First-principles data

HfFeIr2Co2Al2 (P-4m2) / PBEsol+DMFT / theoretical band-gap energy: 0.00 eV
inverse Heusler Ti2FeGa (F-43m) / PBEsol+SOC / density of electronic states g(E) within roughly 0.2 eV on either side of the Fermi level: 1.628 states/eV per atom
LiCd2InSe4 (I-42m), -1.5% biaxial strain in the (001) plane / vdW-DF / electron effective mass: 0.15 m0
Ta4AlSn (I422) / PBEsol / density of electronic states g(E) within roughly 0.2 eV on either side of the Fermi level: 0.718 states/eV per atom
L12 Fe3Ge, -1% uniaxial strain along [001] / SCAN+rVV10 / theoretical band-gap energy: 0.00 eV
In7P5Sb2 (R3m) / r2SCAN / lattice parameter a: 4.303 angstrom / unit-cell edge length c: 74.11 angstrom / D_calc: 5.040 g/cm3 / nearest-neighbor distance averaged over all atoms: 2.591 angstrom
In2GaP3 (Immm) / PBEsol / ΔHf: -0.01 eV per atom
Ce3Te4 (I-43d) / LDA / cell volume per atom: 28.5 Å³/atom
Al2SbAs (P-6m2) / PBEsol / ΔHf: -0.11 eV per atom
alpha-gallium sesquioxide, +2.4% biaxial strain in the (10-10) plane / PBEsol / theoretical smallest valence-to-conduction band gap at the same k-point: 2.501 eV [observed: unstrained Ga2O3 (α (corundum), R-3c): smallest direct gap = 5.3 eV]
RbKLiP (P21/m) / HSE06 / Li-site bond length averaged over the 2 nearest neighbours: 2.394 angstrom
Rb4CsI5 (Immm) / r2SCAN / θD from the mean sound velocity: 108.2 K